Calculated properties

amorphous gallium zinc oxide with an atomic Ga:Zn ratio of 1:1, O atom (bonded to 1 Ga and 3 Zn; 3.04 Å from the defect) at an O vacancy (charge 0; the missing O was bonded to 1 Ga and 2 Zn; nearest metals Zn at 1.4 Å, Ga at 1.7 Å, Zn at 1.9 Å, Ga at 3.1 Å and Ga at 3.4 Å) | LAK on r2SCAN geometries (remark: such values missed their lab check; a learned potential made the glass) | electric quadrupole coupling constant C_Q of the O-17 nucleus: 2.76 MHz
Ga₂O₃ in the amorphous phase, O atom (bonded to 3 Ga; 1.94 Å from the defect) at interstitial H (charge +1; as a hydroxyl; nearest metals Ga at 2.5 Å, Ga at 2.5 Å, Ga at 2.8 Å, Ga at 2.9 Å and Ga at 3.2 Å) | r2SCAN (remark: such values missed their lab check; a learned potential made the glass; includes a lasting rearrangement of the glass) | electric quadrupole coupling constant C_Q of the O-17 nucleus: 4.61 MHz | η (EFG): 0.33
amorphous gallium zinc oxide with an atomic Ga:Zn ratio of 2:1, O atom (bonded to 2 Ga and 1 Zn; 2.60 Å from the defect) at interstitial H (charge -1; as a hydroxyl; nearest metals Ga at 2.4 Å, Ga at 2.5 Å, Ga at 2.6 Å, Ga at 2.8 Å and Zn at 3.0 Å) | r2SCAN (remark: such values missed their lab check; a learned potential made the glass; metals trap two of the electrons; includes a lasting rearrangement of the glass) | electric quadrupole coupling constant C_Q of the O-17 nucleus: 5.32 MHz | η (EFG): 0.62
amorphous indium gallium oxide with an atomic In:Ga ratio of 1:2, O atom (bonded to 1 In and 2 Ga; 2.48 Å from the defect) at an O vacancy holding one H (charge +1; as H on metal; the missing O was bonded to 1 In and 3 Ga; nearest metals Ga at 1.9 Å, Ga at 1.9 Å, Ga at 2.2 Å, In at 2.3 Å and Ga at 3.4 Å) | r2SCAN (remark: such values missed their lab check; a learned potential made the glass) | electric quadrupole coupling constant C_Q of the O-17 nucleus: 5.49 MHz | η (EFG): 0.50
amorphous In-Ga oxide (In:Ga = 1:1), O atom (bonded to 1 In and 2 Ga; 3.38 Å from the defect) at an O vacancy with one H 2.1 Å away (charge -1; as H on metal; the missing O was bonded to 3 Ga; the metals nearest to the vacant site are Ga at 1.7 Å, In at 1.7 Å, Ga at 2.7 Å, Ga at 3.3 Å and Ga at 3.4 Å) | HSE06 on r2SCAN geometries (remark: such values missed their lab check; a learned potential made the glass; metals trap two of the electrons, and in HSE06 such forms are almost never as stable as charge +1; includes a lasting rearrangement of the glass) | electric quadrupole coupling constant C_Q of the O-17 nucleus: 5.84 MHz
amorphous In-Ga-Zn-O (In:Ga:Zn = 2:3:1), O atom (bonded to 3 In and 1 Zn at 1.95 to 2.21 Å), no defects, quench #4 | r2SCAN (remark: such values missed their lab check; a learned potential made the glass) | electric quadrupole coupling constant C_Q of the O-17 nucleus: -1.27 MHz | η (EFG): 0.75
amorphous In-Ga-Zn-O (In:Ga:Zn = 2:1:1), O atom (bonded to 2 In and 1 Ga; 3.38 Å from the defect) at an O vacancy with one H 2.6 Å away (charge -1; as H on metal; the missing O was bonded to 3 In; the metals nearest to the vacant site are In at 1.7 Å, In at 1.8 Å, In at 2.3 Å, In at 3.1 Å and Ga at 3.4 Å) | HSE06 on r2SCAN geometries (remark: such values missed their lab check; a learned potential made the glass; it may ionize in a larger cell; metals trap two of the electrons, and in HSE06 such forms are almost never as stable as charge +1) | electric quadrupole coupling constant C_Q of the O-17 nucleus: 5.21 MHz
amorphous In-Ga-Zn-O (In:Ga:Zn = 1:3:2), O atom (of a hydroxyl; neighbours Zn at 2.03 Å (which has 4 O), In at 2.22 Å (5 O), Ga at 2.27 Å (5 O); H at 0.975 Å; 0.98 Å from the defect) at interstitial H (charge +1; as a hydroxyl; nearest metals Zn at 2.2 Å, Zn at 2.4 Å, In at 2.6 Å, Zn at 2.6 Å and Ga at 2.9 Å) | r2SCAN (remark: such values missed their lab check; a learned potential made the glass) | electric quadrupole coupling constant C_Q of the O-17 nucleus: -5.84 MHz | η (EFG): 0.33
amorphous In-Ga-Zn-O (In:Ga:Zn = 4:1:1), O atom (of a hydroxyl; neighbours Zn at 2.06 Å (which has 4 O), In at 2.28 Å (6 O), In at 2.32 Å (5 O); H at 0.969 Å; 0.97 Å from the defect) at interstitial H (charge -1; as a hydroxyl; nearest metals Zn at 2.4 Å, In at 2.6 Å, In at 2.7 Å, In at 3.0 Å and In at 3.3 Å) | r2SCAN (remark: such values missed their lab check; a learned potential made the glass; metals trap two of the electrons, and in HSE06 such forms are almost never as stable as charge +1; includes a lasting rearrangement of the glass) | electric quadrupole coupling constant C_Q of the O-17 nucleus: -5.74 MHz | η (EFG): 0.84
amorphous In-Zn oxide (In:Zn = 1:1), O atom (bonded to 3 In and 1 Zn; 3.47 Å from the defect) at an O vacancy (charge +2; the missing O was bonded to 3 In and 1 Zn; nearest metals In at 2.0 Å, Zn at 2.2 Å, In at 2.4 Å, In at 2.5 Å and In at 3.5 Å) | HSE06 on r2SCAN geometries (remark: such values missed their lab check; a learned potential made the glass) | electric quadrupole coupling constant C_Q of the O-17 nucleus: 1.80 MHz
amorphous In-Ga-Zn-O (In:Ga:Zn = 3:1:1), O atom (bonded to 2 In and 2 Zn at 1.89 to 2.19 Å), no defects, quench #7 | r2SCAN (remark: such values missed their lab check; a learned potential made the glass) | electric quadrupole coupling constant C_Q of the O-17 nucleus: -1.59 MHz | η (EFG): 0.48
amorphous In-Zn oxide (In:Zn = 5:1), O atom (bonded to 3 In; to 2 In and 1 Zn without the defect; 3.43 Å from the defect) at an O vacancy (charge +2; the missing O was bonded to 4 In; nearest metals In at 1.8 Å, In at 2.4 Å, In at 2.9 Å, In at 3.0 Å and Zn at 3.2 Å) | r2SCAN (remark: such values missed their lab check; a learned potential made the glass) | electric quadrupole coupling constant C_Q of the O-17 nucleus: 3.78 MHz | η (EFG): 0.78